DFT results

Ti2WZn [Fm-3m] / r2SCAN meta-GGA / ΔEf: -0.09 eV/atom
GaIn4Sb5 [Imm2] / DFT (PBEsol) / Hill shear modulus: 22.17 GPa / VRH-averaged elastic modulus E: 56.97 GPa / Poisson's ratio (Voigt–Reuss–Hill average): 0.285 / empirically predicted hardness HV: 3.347 GPa / polycrystalline longitudinal sound velocity: 3.606 km s⁻¹ / vt (polycrystal): 1.978 km s⁻¹
AlCo2Si [Fm-3m], biaxial ε∥ = +0.8%, (110) plane / MACE-MPA-0 (machine-learned potential) / E_strain: 1.746 meV per atom / average in-plane stress (σxx + σyy)/2 (tensile > 0): 3.143 GPa
Hf2CN4 [P-3m1] / BEEF-vdW / ΔEf: -1.13 eV/atom
MgInAlSe4 [I-4] / DFT (PBEsol) / ΔEf: -0.83 eV/atom
Ba2Co2OSe2F2 [I4/mmm] / r2SCAN meta-GGA (remark: without LO-TO splitting) / maximum zone-center phonon frequency (no LO-TO splitting): 393 cm^-1
PbZnCu2Se4 [I-42m] / DFT (PBEsol) / ΔEf: -0.29 eV/atom
PdSi2 [Fm-3m] / HSEsol / calculated band gap: 0.00 eV